Computed values

Compound & Case & Functional & Remark & Arrhenius parameter E$_a$ for the rate constant from the adsorbed state at 250 °C [eV] & log10[k(250 °C)/s⁻¹] for the adsorbed precursor state reacting & log10 of the rate constant of the reverse reaction in s⁻¹ at 250 °C & Decadic logarithm of the reaction probability per incident molecule at 250 °C \\
\hline
Ge(100) (2×1) reconstructed surface with every dimer atom capped by one H & reaction Ge-H* + SiH3Me → Ge-SiH2Me* + H2 (SiH3Me = methylsilane), at a gas pressure of 10 Pa, in a 1.28 nm² simulation cell & transition-state theory on HSE06-D3(BJ)//r2SCAN+rVV10 & r2SCAN+rVV10 missed its lab check on sticking probabilities; other bonds change too & 1.69 & -4.5 & -8.2 & -16.9 \\